Simulation summary

| compound | space group | functional | net magnetic moment [μB per atom] |
|---|---|---|---|
| Nb4O5 | P4_2/nmc | BEEF-vdW | 0.0 |
| ZrPd6Cu | P4/mmm | DFT-r2SCAN | 0.0 |